Computed values

crystal	space group	theory	remark	result
CsBiP2S6	P2_1, monoclinic	r2SCAN+rVV10	-	elastic modulus c46 1.6 GPa
TiP2S6	Fdd2, orthorhombic	r2SCAN	-	elastic modulus c11 12.5 GPa; elastic modulus c12 8.8 GPa; elastic modulus c13 3.7 GPa; elastic modulus c22 22.3 GPa; elastic modulus c23 15.5 GPa; elastic modulus c33 55.1 GPa
ZrAgAu2	Pmmn, orthorhombic	r2SCAN	-	elastic modulus c11 234 GPa; elastic modulus c12 106 GPa; elastic modulus c13 96.8 GPa; elastic modulus c22 174 GPa; elastic modulus c23 135 GPa; elastic modulus c33 236 GPa
La3SiSb	Cmmm	r2SCAN+rVV10	-	elastic modulus c11 120 GPa; elastic modulus c12 33.1 GPa; elastic modulus c13 39.1 GPa; elastic modulus c22 101 GPa; elastic modulus c23 30.7 GPa; elastic modulus c33 92.2 GPa
Rb3Sr(BO3)2	P-3m1, trigonal	r2SCAN	elastically unstable	elastic modulus c11 103 GPa; elastic modulus c12 38.0 GPa; elastic modulus c13 19.2 GPa; elastic modulus c33 34.9 GPa; elastic modulus c44 -2.4 GPa; elastic modulus c14 0.4 GPa
HoNi2B2	C2/c	r2SCAN	-	elastic modulus c11 326 GPa; elastic modulus c12 124 GPa; elastic modulus c13 97.9 GPa; elastic modulus c22 214 GPa; elastic modulus c23 160 GPa; elastic modulus c33 301 GPa
KPbPS4	Pnma, orthorhombic	r2SCAN+rVV10	-	elastic modulus c11 38.6 GPa; elastic modulus c12 12.7 GPa; elastic modulus c13 20.6 GPa; elastic modulus c22 56.0 GPa; elastic modulus c23 12.6 GPa; elastic modulus c33 30.1 GPa
BiMnO3	C2/c	r2SCAN+U	-	elastic modulus c44 41.8 GPa; elastic modulus c55 63.4 GPa; elastic modulus c66 66.8 GPa; elastic modulus c15 26.1 GPa; elastic modulus c25 14.0 GPa; elastic modulus c35 -5.7 GPa
MgSc5N6	C2/m, monoclinic	r2SCAN	-	elastic modulus c44 132 GPa; elastic modulus c55 132 GPa; elastic modulus c66 138 GPa; elastic modulus c15 10.4 GPa; elastic modulus c25 -8.6 GPa; elastic modulus c35 1.1 GPa
Ca10(AsO4)6Se	P-3, trigonal	r2SCAN	-	elastic modulus c15 0.7 GPa
Nd3MnAlS7	P6_3, hexagonal	r2SCAN	-	elastic modulus c11 112 GPa; elastic modulus c12 36.1 GPa; elastic modulus c13 49.2 GPa; elastic modulus c33 72.2 GPa; elastic modulus c44 40.0 GPa
TiCoC	P-62m, hexagonal	r2SCAN	-	elastic modulus c11 496 GPa; elastic modulus c12 139 GPa; elastic modulus c13 183 GPa; elastic modulus c33 475 GPa; elastic modulus c44 189 GPa
C6H6ClCuNO3	P-1, triclinic	r2SCAN+rVV10	-	elastic modulus c45 7.5 GPa; elastic modulus c46 -9.6 GPa; elastic modulus c56 -1.0 GPa
SrZnInGa2	Imm2, orthorhombic	r2SCAN	-	elastic modulus c11 90.3 GPa; elastic modulus c12 32.0 GPa; elastic modulus c13 34.7 GPa; elastic modulus c22 90.2 GPa; elastic modulus c23 33.5 GPa; elastic modulus c33 113 GPa
ordered Ba0.5Sr0.5Pd2Ge	P-6m2, hexagonal	r2SCAN	-	elastic modulus c11 132 GPa; elastic modulus c12 73.9 GPa; elastic modulus c13 34.7 GPa; elastic modulus c33 91.5 GPa; elastic modulus c44 14.6 GPa
YFeGe2	P2_1/m, monoclinic	r2SCAN	-	elastic modulus c44 41.3 GPa; elastic modulus c55 42.9 GPa; elastic modulus c66 32.8 GPa; elastic modulus c15 -12.8 GPa; elastic modulus c25 9.2 GPa; elastic modulus c35 -17.9 GPa